## Cs2 Se4 Sn1 Zn1 in C2/c, No. 15
r²SCAN+rVV10 results
D$_{calc}$: 4.76 g/cm^3
energy relative to competing phases: -12 meV atom⁻¹
cohesive energy E$_c$: 3.24 eV/atom

## Cd1 Mg3 Te4 in P$\bar{4}$3m, No. 215, (331) surface
r²SCAN+rVV10 results
surface energy: 0.54 J m⁻²

## KCoGa5 in Cmcm, (010) surface, no spin
r²SCAN+rVV10 results
WF: 3.40 eV

## Bi6RhThO8(NO3)8 in Cm
r²SCAN+rVV10 results
D$_{calc}$: 6.00 g/cm^3
energy relative to competing phases: 103 meV atom⁻¹
cohesive energy E$_c$: 4.14 eV/atom

## Ga2 Ir2 La1 in P4/nmm, No. 129, (103) surface
DFT (r2SCAN) results
surface energy: 1.43 J m⁻²

## Ga1 Li1 Mg1 O3 in Cmc2$_1$, No. 36, (010) surface
band alignment in G0W0 (on r²SCAN's bands) results
E$_{vac}$ − E$_{VBM}$ at the G0W0 level: 7.76 eV
electron affinity χ of the lowest-energy surface from G_0W_0: 2.01 eV

## Mn1 Mo2 Si2 in P4/mbm, No. 127, (201) surface, slab: large
DFT (r2SCAN) results
DFT-r2SCAN adsorption energy of atomic carbon: 2.13 eV
DFT-r2SCAN adsorption energy of atomic oxygen: -0.82 eV
r2SCAN adsorption energy of C relative to that of O: 2.95 eV

## Al2 Ge1 Si1 Ta2 in Amm2, No. 38, (001) surface, slab: large
the study of adsorption in BEEF-vdW (on RPBE's structures) results
standard deviation of the hydrogen adsorption energy over the BEEF-vdW ensemble: 0.07 eV
standard deviation of the nitrogen adsorption energy over the BEEF-vdW ensemble: 0.21 eV
BEEF-vdW ensemble uncertainty in the adsorption energy difference between H and N: 0.22 eV